DFT results

interstitial H in non-crystalline In-Si oxide of metal ratio In:Si = 14:1 | HSE06 (relaxed in HSE06) (remark: a learned potential made the glass; probably too shallow; leaves out levels buried in the valence band) | scatter (standard deviation) over sites of the occupied Kohn-Sham level of H, q = -1 0.18 eV